With DFT-r2SCAN, we obtain for a dilute B solute on Si's site in Ni2Si in Pnma an enthalpy of dissolution per solute atom at saturation of 0.69 eV and a ΔV of -5.4 Å³ per solute atom.
Calculations on a dilute V impurity in In5PrRh in P4/mmm with DFT-r2SCAN (remark: it replaces Rh; 4f moments left out) yield an enthalpy of dissolution per solute atom at saturation of 0.67 eV, a ΔV of 9.1 Å³ per solute atom and a μ_solute of 2.3 μ_B.
Calculations on a dilute Si solute in Hf5Te4 in I4/m with DFT-r2SCAN (remark: it replaces Te) yield an enthalpy of dissolution per solute atom at saturation of 1.48 eV and a ΔV of -3.5 Å³ per solute atom.
Calculations on a dilute Co impurity in CaIr3Si7 in R-3c with DFT-r2SCAN (remark: it replaces Ir) yield an enthalpy of dissolution per solute atom at saturation of 0.57 eV and a ΔV of -6.0 Å³ per solute atom.
Calculations on a dilute Ca solute in PrPdZn in P-62m with DFT-r2SCAN (remark: it replaces Pr) yield an enthalpy of dissolution per solute atom at saturation of 0.16 eV and a ΔV of -3.2 Å³ per solute atom.
Calculations on a dilute C-on-Si substitution (C(Si)) in τ7-Al3Fe2Si3 with DFT-r2SCAN yield an enthalpy of dissolution per solute atom at saturation of 3.09 eV and a ΔV of -9.2 Å³ per solute atom.
Calculations on a dilute La impurity in alpha-Si4Zr5 with DFT-r2SCAN (remark: it replaces Zr) yield an enthalpy of dissolution per solute atom at saturation of 0.67 eV and a ΔV of 13.9 Å³ per solute atom.
With DFT-r2SCAN, we obtain for a dilute Ga solute in A15 V3Si in Pm-3n (remark: it replaces Si) an enthalpy of dissolution per solute atom at saturation of 0.20 eV and a ΔV of 2.6 Å³ per solute atom.
With DFT-r2SCAN, we obtain for a dilute Sn impurity in Al3Hf3N in Fd-3m (remark: it replaces Al) an enthalpy of dissolution per solute atom at saturation of 0.95 eV and a ΔV of 5.2 Å³ per solute atom.
Calculations on a dilute Si impurity in TiW7 in P4/mmm with DFT-r2SCAN (remark: it replaces W) yield an enthalpy of dissolution per solute atom at saturation of 1.97 eV and a ΔV of -2.3 Å³ per solute atom.
Calculations on a dilute Sn impurity in Mn2TiV in P4/mmm with DFT-r2SCAN (remark: it replaces Ti) yield an enthalpy of dissolution per solute atom at saturation of 0.66 eV and a ΔV of 22.3 Å³ per solute atom.
Calculations on a dilute Ta-on-W substitution (Ta(W)) in epsilon-ditungsten carbide with DFT-r2SCAN yield an enthalpy of dissolution per solute atom at saturation of -0.15 eV and a ΔV of 1.7 Å³ per solute atom.
Calculations on a dilute Al impurity in tetrapalladium sulfide in P-42_1c with DFT-r2SCAN (remark: it replaces S) yield an enthalpy of dissolution per solute atom at saturation of 1.03 eV and a ΔV of 0.6 Å³ per solute atom.
With DFT-r2SCAN, we obtain for a dilute Sn impurity in C7V8 in P4_332 (remark: it replaces V) an enthalpy of dissolution per solute atom at saturation of 4.87 eV and a ΔV of 6.3 Å³ per solute atom.
Calculations on a dilute Cr impurity in AsSiTa in P4/nmm with DFT-r2SCAN (remark: it replaces Ta) yield an enthalpy of dissolution per solute atom at saturation of 0.93 eV, a ΔV of -3.4 Å³ per solute atom and a μ_solute of 2.3 μ_B.
With r2SCAN+rVV10, we obtain for a dilute Hf impurity in delta-Sb2Te (remark: it replaces Sb) an enthalpy of dissolution per solute atom at saturation of 1.03 eV and a ΔV of -2.5 Å³ per solute atom.